- C8H7BrO2Ru (P-1, no. 2), under 2 GPa pressure: r²SCAN+D3(BJ) (remark: without LO-TO splitting) highest-frequency Γ mode without LO–TO splitting 3297 1/cm
- Li9Mg2GeO3 (P-3m1, no. 164): PBEsol (remark: without LO-TO splitting) highest-frequency Γ mode without LO–TO splitting 569 1/cm